- Cu2 La1 Y1 [P4/mmm]: r²SCAN+SOC density of electronic states g(E) within roughly 0.2 eV on either side of the Fermi level 0.741 states/eV per atom
- As4 Be1 Mg1 Si2 [I-4]: DFT-HSE06 (remark: doubtful: it includes the strain energy of another functional's geometry) formation energy referenced to the I-42d phases of MgSiAs2 and BeSiAs2 48.39 meV/atom